In-Ga-O in the amorphous phase (In:Ga at. ratio 1:2), O atom (bonded to 2 In and 2 Ga; 3.32 Å from the defect) at interstitial H (charge -1; as a hydroxyl; nearest metals Ga at 2.5 Å, Ga at 2.6 Å, In at 2.9 Å, In at 3.1 Å and Ga at 3.3 Å) | r2SCAN (remark: such values missed their lab check; a learned potential made the glass; it may ionize in a larger cell; metals trap two of the electrons, and in HSE06 such forms are almost never as stable as charge +1) | ¹⁷O QCC (C_Q): -2.22 MHz | η$_{Q}$: 0.17
amorphous In-Ga-Zn oxide (In:Ga:Zn = 5:1:3), O atom (bonded to 2 In and 1 Ga; 2.39 Å from the defect) at interstitial H (charge -1; as a hydroxyl; nearest metals In at 2.5 Å, In at 2.6 Å, In at 2.6 Å, Ga at 2.7 Å and Zn at 3.0 Å) | r2SCAN (remark: such values missed their lab check; a learned potential made the glass; it may ionize in a larger cell; metals trap two of the electrons, and in HSE06 such forms are almost never as stable as charge +1) | ¹⁷O QCC (C_Q): 5.46 MHz | η$_{Q}$: 0.36
amorphous In-Ga-Zn-O (In:Ga:Zn = 2:1:2), O atom (of a hydroxyl; neighbours Ga at 1.82 Å (which has 4 O), Zn at 1.99 Å (4 O); H at 1.000 Å; 1.0 Å from the defect) at interstitial H (charge -1; as a hydroxyl; nearest metals Ga at 2.3 Å, Zn at 2.4 Å, In at 2.9 Å, Zn at 3.1 Å and In at 3.3 Å) | LAK on r2SCAN geometries (remark: such values missed their lab check; a learned potential made the glass; the structure isn't a minimum in HSE06; metals trap two of the electrons, and in HSE06 such forms are almost never as stable as charge +1; includes a lasting rearrangement of the glass) | ¹⁷O QCC (C_Q): 6.26 MHz | η$_{Q}$: 0.54
amorphous In-Ga-Zn-O (In:Ga:Zn = 1:1:4), O atom (of a hydroxyl; neighbours Zn at 1.93 Å (which has 4 O), In at 2.22 Å (7 O); H at 0.965 Å; 0.97 Å from the defect) at interstitial H (charge -1; as a hydroxyl; nearest metals Zn at 2.5 Å, In at 2.6 Å, Zn at 2.9 Å, In at 2.9 Å and Zn at 3.4 Å) | r2SCAN (remark: such values missed their lab check; a learned potential made the glass; metals trap two of the electrons, and in HSE06 such forms are almost never as stable as charge +1; includes a lasting rearrangement of the glass; the sign means little, as η is near 1) | ¹⁷O QCC (C_Q): -7.30 MHz | η$_{Q}$: 0.95